DFT results

formula & space group & method & net magnetic moment μ [Bohr magnetons per atom] \\
\hline
ZnMnTaVO6 & R3 & r²SCAN & 0.0 \\
BaBi$_{2}$Zn$_{2}$ & P4/nmm, tetragonal & r²SCAN & 0.0 \\